{"formula": "hafnon (hafnium silicate)", "case": "yttrium-hydrogen pair (Y_{Hf}–Hᵢ), charge +1, spin 1/2, about C1 symmetry, nucleus: Y with 8 O at 2.14 to 2.63 Å and 1 H at 2.62 Å, part of the defect, 2.63 Å from the atom with the most spin", "xc": "HSE06 hybrid DFT", "remark": "the isotropic part lacks core polarization", "⁸⁹Y hyperfine A-tensor eigenvalue of smallest magnitude [MHz]": 1.73, "intermediate-magnitude principal value of the ⁸⁹Y hyperfine tensor [MHz]": 4.59, "⁸⁹Y hyperfine A-tensor eigenvalue of largest magnitude [MHz]": 4.89}